Simulation summary

| Formula | Space group | Method | Lowest ω_opt(Γ) (< 0 if imaginary) [cm-1] |
|---|---|---|---|
| Ba8NBi4F | C2/m | PET-MAD-S 1.6 (machine-learned potential) | -141.8 |